compound	space group	functional	result
NaBaW₂O₆	#123	DFT (r2SCAN)	shear modulus 100 GPa; Young's modulus 260 GPa
CuAuI₄	#15	DFT-PBE	density 5.05 g/cm³; energy above competing phases -20 meV/atom; cohesive energy 2.09 eV/atom
SrAl₂Sn₂	#164	DFT (r2SCAN)	volume 28.1 Å³ per atom
Li₂Mn₃S₄	#121	DFT-PBE	largest atomic moment 3.75 μB; magnetisation 0.00 T
Ta₂WOsGe₂	#5	DFT (r2SCAN)	volume 15.8 Å³ per atom
Re₂FeCoB₂	#26	DFT (r2SCAN)	shear modulus 125 GPa; Young's modulus 330 GPa
Pt4CuAl3	Cmmm	DFT-PBE	magnetic moment 0.00 μB per atom
Mg4FeO5	P-1	r2SCAN+U	computed least direct gap 3.35 eV
Er₃NiBe₃Si₂	#189	a learned potential, which relaxed it where DFT didn't	volume, as a learned potential alone relaxes it 16.21 Å³ per atom; formation energy, as a learned potential alone relaxes it -0.438 eV per atom; energy above rivals, as a learned potential alone relaxes it 145 meV per atom
MnNb₂S₄	#7	HSE06+D3	volume 16.9 Å³ per atom
CrTiTaO₆	#102	r2SCAN+U	computed band gap 2.28 eV
Rb2CrSnTe4	I222	DFT (r2SCAN)	largest atomic moment 3.67 μB; magnetisation 0.00 T; lead of parallel spins over the best other order -28 meV per magnetic atom
RbSnBr₃ (rubidium tin bromide)	#161	hybrid DFT (HSE06)	computed least direct gap 2.73 eV
Co₁₃Ge₃	#221	DFT (r2SCAN)	formation energy 0.00 eV per atom
TiNI (titanium nitride iodide)	#59	DFT-PBE	magnetic moment 0.00 μB per atom
ZnZrN₂	#186	r2SCAN+rVV10	magnetic moment 0.00 μB per atom